{"compound": "orthorhombic MnFeF4", "space_group": "Cmmm", "method": "r²SCAN", "net spin moment [Bohr magnetons per atom]": 0.17}
{"compound": "tetragonal Ca2FeMoBi4", "space_group": "P-4m2", "system": "P = 3 GPa", "method": "GGA-PBEsol", "net spin moment [Bohr magnetons per atom]": 0.31}
{"compound": "trigonal Ti2YScO6", "space_group": "P3m1", "system": "P = 1.5 GPa", "method": "GGA-PBE", "net spin moment [Bohr magnetons per atom]": 0.20}
{"compound": "orthorhombic CaMnBO4", "space_group": "Ccc2", "method": "PBE+U", "net spin moment [Bohr magnetons per atom]": 0.57}